At the ωB97M-V//r²SCAN+rVV10 level, the reaction O-[C5H13O2Si]* + HfCp2Me2 → O-Hf(C5H5)2Me* + [C5H13O2Si]Me (HfCp2Me2 = bis(cyclopentadienyl)dimethylhafnium) at a full inhibitor layer of trimethoxy(propyl)silane (bound by Si(nPr)(OMe)3 + H* → SiC5H13O2* + CH4O; 2.8 per nm²), less one molecule per cell, on non-crystalline SiO2 with 4.1 surface OH groups per square nanometer (supercell area of 1.45 nm²) (remark: not checked against measurements; a higher saddle may lie on the way; from a constrained structure, not a true saddle; one patch of a glass that a learned potential made; the slab has a lower form) shows a transition-state energy relative to the separated reactants of 1.35 eV and an E_TS − E_IS, with the adsorbed state as initial state (IS) of 2.24 eV.